Simulation summary

GaLiI3 [P21/m, No. 11] was studied in r²SCAN+rVV10, where its elastic modulus c46 equals 1.1 GPa.